Calculated properties

When Al2O3 (R-3) is calculated with r2SCAN, the net magnetic moment is 0.00 μB/atom.
We ran r2SCAN on Mg29Hf6BiN4 (P3m1) and found that its net magnetic moment is 0.00 μB/atom.
We ran r2SCAN on Au2MoO4 (P4/nbm) and found that its net magnetic moment is 0.00 μB/atom.
We ran r2SCAN on Mg5Pt6Tl (P4/nmm) and found that its net magnetic moment is 0.00 μB/atom.
When Ti3AgAu2Al3 (Cmcm) is calculated with r2SCAN (remark: the magnetic order is undecided), the net magnetic moment is 0.00 μB/atom.
We ran r2SCAN on CoIrGe2 (P21/m) and found that its net magnetic moment is 0.00 μB/atom.
We ran r2SCAN on Y2PtGe6 (Cmce) and found that its net magnetic moment is 0.00 μB/atom.
When Sc2V3O6 (Pnma) is calculated with r2SCAN+U, the net magnetic moment is 0.00 μB/atom.